Calculated properties

r²SCAN predicts that monoclinic Al2Na2Si3O10 (C2) has a modulus of rigidity of 23 GPa and a modulus of elasticity in tension of 53 GPa. r2SCAN+rVV10 predicts that triclinic Na4Ge2Se5 (P-1) has a modulus of rigidity of 18 GPa and a modulus of elasticity in tension of 44 GPa. r²SCAN predicts that trigonal Ni2PbF9 (P321) has a modulus of rigidity of 30 GPa and a modulus of elasticity in tension of 69 GPa. r2SCAN+D4 gives rhombohedral Al2Te3 (aluminum telluride) (R-3m) a modulus of rigidity of 20 GPa and a modulus of elasticity in tension of 49 GPa. r2SCAN+rVV10 gives triclinic TcBi7Sb24Se48 (P1) a modulus of rigidity of 10 GPa and a modulus of elasticity in tension of 26 GPa. r²SCAN predicts that orthorhombic Pd2Ca3P3 (Cmcm) has a modulus of rigidity of 42 GPa and a modulus of elasticity in tension of 106 GPa. r²SCAN gives monoclinic Ti4CaN6 (C2/m) a modulus of rigidity of 105 GPa and a modulus of elasticity in tension of 262 GPa. r²SCAN predicts that Tb3AlC (Pm-3m) has a modulus of rigidity of 65 GPa and a modulus of elasticity in tension of 154 GPa. r²SCAN gives Nb36CuGa17C18 (P-6m2) a modulus of rigidity of 110 GPa and a modulus of elasticity in tension of 277 GPa. r²SCAN gives cubic Ga4Ni3Li (Im-3m) a modulus of rigidity of 53 GPa and a modulus of elasticity in tension of 141 GPa. r²SCAN gives GdCd5 (Cmmm) a modulus of rigidity of 24 GPa and a modulus of elasticity in tension of 63 GPa. r²SCAN gives rhombohedral Zn17Ca2 (R-3m) a modulus of rigidity of 47 GPa and a modulus of elasticity in tension of 118 GPa. r²SCAN predicts that orthorhombic AlV2 (Fmmm) has a modulus of rigidity of 72 GPa and a modulus of elasticity in tension of 180 GPa. r²SCAN predicts that monoclinic ZnCdTe2 (C2/m) has a modulus of rigidity of 18 GPa and a modulus of elasticity in tension of 46 GPa. r²SCAN predicts that Zr3TiSn4O12 (Pm) has a modulus of rigidity of 45 GPa and a modulus of elasticity in tension of 120 GPa. r2SCAN+rVV10 predicts that tetragonal Hg2GeTe4 (I-4) has a modulus of rigidity of 16 GPa and a modulus of elasticity in tension of 42 GPa. r2SCAN+rVV10 gives monoclinic InTeS (P2_1/c) a modulus of rigidity of 16 GPa and a modulus of elasticity in tension of 42 GPa. r²SCAN gives Ca3Pt2Cu (Pnma) a modulus of rigidity of 24 GPa and a modulus of elasticity in tension of 63 GPa. r²SCAN gives orthorhombic BaNa2Si4 (Ima2) a modulus of rigidity of 16 GPa and a modulus of elasticity in tension of 41 GPa. r2SCAN+rVV10 gives monoclinic Ta2AgTe4 (Pm) a modulus of rigidity of 26 GPa and a modulus of elasticity in tension of 69 GPa. r²SCAN gives orthorhombic Nb16Ba3O23 (Cmmm) a modulus of rigidity of 108 GPa and a modulus of elasticity in tension of 273 GPa. GGA-PBEsol gives Zr7Pd16Ga8Sb (Fm-3m) a modulus of rigidity of 8 GPa and a modulus of elasticity in tension of 24 GPa. r²SCAN gives triclinic Hf7AuO16 (P1) a modulus of rigidity of 107 GPa and a modulus of elasticity in tension of 275 GPa. r2SCAN+U gives cavoite (V3CaO7) a modulus of rigidity of 39 GPa and a modulus of elasticity in tension of 96 GPa.